Q: What does HSE06 give for a neutral N interstitial in Nb5Mo5Si6 (space group P1) (32-atom cell, from the pure elements) (remark: doubtful: it includes the strain energy of another functional's geometry)?
A: The formation energy is 1.1 eV.

Q: What does HISS give for a (010)-oriented Ni2CoTe2 surface (space group Ibam, No. 72) (5.2 Å thick film)?
A: The work function is 4.9 eV.

Task: estimate the r2SCAN+SOC result for neutral Au on the Zr site (14-fold site) in AuZr3C (space group Cmcm, No. 63) (vs. pure elements, 30 atoms/cell) (remark: doubtful: it includes the strain energy of another functional's geometry).
Answer: formation energy 2.4 eV

Q: What does rev-vdW-DF2 give for a 2D sheet of SnO2 (space group P-3m1, No. 164) (thickness of 3 layers) (remark: doubtful)?
A: The hole mass (harmonic mean over directions) is 5.251 m_e.

Q: What does r2SCAN give for an In atom occupying a Si lattice site (site 4 of 7) in MoSi7C8 (space group P3m1, No. 156) (14.3% In-doped)?
A: The lattice constant a is 3.124 Å, the lattice constant c is 21.38 Å, the mean distance from the doped site to its 4 nearest neighbours is 2.166 Å and the change in volume per atom is 6.079 %.

Task: estimate the HSE06 result for a 2D sheet of Nb2FeS6 (space group C2/m, No. 12) (1 layer thick) (remark: doubtful: the cells may be in different spin or electronic states, so their differences needn't come from the stated change).
Answer: work function 5.8 eV

Q: What does PET-OMAD-S (machine-learned potential) give for Zn3CdMgTe5 (space group Cm, No. 8)?
A: The formation energy is -0.5 eV/atom.

Task: estimate the SCAN result for GaRu4 (space group I4/m, No. 87).
Answer: density of states within about 0.4 eV of the Fermi level 1.134 states/eV per atom

Task: estimate the r2SCAN result for RhSc4Mg3 (space group P4/mmm, No. 123).
Answer: volume 22 Å³/atom

Q: What does LDA give for a (110)-oriented ZnCaBa surface (space group P4/mmm, No. 123) (8.2 Å thick film)?
A: The work function is 1.6 eV.

Q: What does SevenNet-l3i5 (machine-learned potential) give for neutral Pd on the Ta site in Pd9VTa2 (space group P4/mmm, No. 123) (vs. pure elements, 24 atoms/cell) (remark: not the ground state)?
A: The formation energy is 0.8 eV.

Task: estimate the r2SCAN result for a (110)-oriented AlCo2Ru surface (space group Fm-3m, No. 225) (4.1 Å thick film).
Answer: density of states within about 0.2 eV of the Fermi level 0.775 states/eV per atom, spin polarisation near the Fermi level -34.11 % and largest spin moment on one atom 1.916 μB

Q: What does optB88-vdW give for a neutral Ge vacancy defect in Al3PtY3Ge2 (space group P-62m, No. 189) (vs. pure elements, 27 atoms/cell) (remark: doubtful: it includes the strain energy of another functional's geometry)?
A: The formation energy is 1.9 eV.

Task: estimate the HSE06 result for a Fe atom occupying a Zr lattice site (12-fold site) in Zr5Te4 (space group I4/m, No. 87) (1-in-15 replacement).
Answer: substitution energy 1.1 eV

Q: What does r2SCAN give for a neutral Al vacancy defect (next to 3 As and 1 Sb) in AlGaAsSb (space group P3m1, No. 156) (36-atom simulation cell)?
A: The mean outward shift of the defect site's first shell of neighbours is -0.477 Å and the largest shift of a host atom is 1.988 Å.

Q: What does PBEsol give for Zr5Sc4 (space group I4/mmm, No. 139)?
A: The lowest optical phonon at the zone centre (negative if imaginary) is 88.04 cm⁻¹.